DFT results

Compound; Space group; Method; Elastic Debye temperature [K]
Mn2CdGe; I4mm; PBEsol; 362.0